According to rev-vdW-DF2, TlBr$_{2}$I in #12 has a lowest optical phonon at the zone centre (negative if imaginary) of 14.87 cm⁻¹.